{"compound": "Ge4 U5", "space_group": "P63/mcm", "method": "DFT (r2SCAN)", "calculated electronic band gap Eg with SOC included [eV]": 0.00}
{"compound": "BiRh2O5", "space_group": "Pnma", "method": "hybrid DFT (HSE06)", "calculated electronic band gap Eg with SOC included [eV]": 0.00}
{"compound": "La2Au2Sb", "space_group": "P4/mbm", "method": "r²SCAN+rVV10", "calculated electronic band gap Eg with SOC included [eV]": 0.00}
{"compound": "Cu3 S1 Te2", "space_group": "Cmcm", "method": "hybrid DFT (HSE06)", "calculated electronic band gap Eg with SOC included [eV]": 0.00}